Computed values

## V_O in amorphous In-Sn-O (In:Sn = 1:1 at. ratio)
HSE results
remark: a learned potential made the glass; not checked against measurements
standard deviation over sites of the lowest single-hop barrier (charge +2, the vacancy moves): 0.26 eV

## interstitial O in a non-crystalline In-Ga-Zn mixed oxide (In:Ga:Zn = 2:1:1 by moles of metal)
DD-PBE0 results
remark: a learned potential made the glass; not checked against measurements; it may sooner change its charge at most sites; a lower hop is often missed
standard deviation over sites of the lowest single-hop barrier (charge -2, the spare oxide ion moves on): 0.30 eV
standard deviation over sites of the lowest single-hop barrier (charge 0, the O-O bond passes to another pair of O): 0.25 eV

## interstitial H in amorphous In-Ga-Sn oxide (In:Ga:Sn = 4:1:1)
r²SCAN results
remark: a learned potential made the glass; not checked against measurements
standard deviation over sites of the lowest single-hop barrier (charge +1, the proton moves to another O): 0.33 eV

## one H substituting for O in amorphous In-Ga-Zn oxide (In:Ga:Zn = 1:1:4)
DD-PBE0 results
remark: a learned potential made the glass; not checked against measurements
standard deviation over sites of the lowest single-hop barrier (charge +1, from H on metal to a hydroxyl): 0.24 eV

## a-InGaZnO₄ (cooled at 3 K/ps) with interstitial F
HISS results
remark: a learned potential made the glass; not checked against measurements; a lower hop is often missed; one hop doesn't show how mobile it is
standard deviation over sites of the lowest single-hop barrier (charge -1, F moves to another place): 0.41 eV

## F interstitial in an amorphous In-Zn mixed oxide (In:Zn = 1:2 by moles of metal)
HSE results
remark: a learned potential made the glass; not checked against measurements; a lower hop is often missed; one hop doesn't show how mobile it is
standard deviation over sites of the lowest single-hop barrier (charge -1, F moves to another place): 0.39 eV

## V_O in amorphous In-Zn-O (In:Zn = 1:1 at. ratio)
DD-PBE0 results
remark: a learned potential made the glass; not checked against measurements; only 8 of 28 sites gave a value; in r2SCAN it would probably ionise first at most sites; a larger cell would probably lower r2SCAN's barrier at most sites
standard deviation over sites of the lowest single-hop barrier (charge 0, the vacancy moves): 0.40 eV

## hydrogen interstitial in a-In₂O₃
HSE06 (relaxed in HSE06) results
remark: a learned potential made the glass; not checked against measurements; in r2SCAN it would probably ionise first at some sites; a larger cell would probably lower r2SCAN's barrier at some sites
standard deviation over sites of the lowest single-hop barrier (charge -1, H moves among the metals): 0.34 eV

## O-vacancy defect in a-In-Sn-Zn-O of metal composition In:Sn:Zn = 4:1:1 (atomic)
HISS results
remark: a learned potential made the glass; not checked against measurements
standard deviation over sites of the lowest single-hop barrier (charge +2, the vacancy moves): 0.42 eV

## V_O in amorphous In-Hf-O (In:Hf = 5:1 at. ratio)
r²SCAN results
remark: a learned potential made the glass; not checked against measurements
standard deviation over sites of the lowest single-hop barrier (charge +2, the vacancy moves): 0.28 eV

## interstitial Cl in amorphous In-Ga-Zn oxide (In:Ga:Zn = 3:2:1)
HSE06 (relaxed in HSE06) results
remark: a learned potential made the glass; not checked against measurements; a lower hop is often missed; one hop doesn't show how mobile it is
standard deviation over sites of the lowest single-hop barrier (charge -1, Cl moves to another place): 0.60 eV

## two H at a single O vacancy site in amorphous Ga Zn oxide with Ga and Zn in the atomic ratio 1:1
HSE06 (relaxed in HSE06) results
remark: a learned potential made the glass; not checked against measurements
standard deviation over sites of the lowest single-hop barrier (charge 0, from two H on metals to one H on metal and a hydroxyl): 0.10 eV